Simulation summary

Au6AgIn2(100) surface (P42/mnm), film thickness 4.4 Å by PBEsol => workfunction 4.51 eV
La3Bi2S (P-3m1), (11-20) surface, 8.9 Å film by HSE06 (remark: doubtful) => workfunction 3.22 eV
Mg3Ir2Ag(110) surface (P4/mmm), film thickness 6.7 Å by HSE06 => workfunction 4.28 eV
ScTaGa(100) surface (P4/nmm), film thickness 9.7 Å by HSE06 => workfunction 3.62 eV
Hf4BiAsP2(11-20) surface (P-6m2), film thickness 5.6 Å by r²SCAN => workfunction 4.07 eV
TaAu4 (I4/mmm), (110) surface, 4.1 Å film by PBEsol => workfunction 4.97 eV
CoGe2, (100) film, about 7 Å thick, with Ni for the outermost Co by r²SCAN => workfunction 4.79 eV
TaNi4Al5(110) surface (P4/mmm), film thickness 4.0 Å by r2SCAN+rVV10 => workfunction 4.65 eV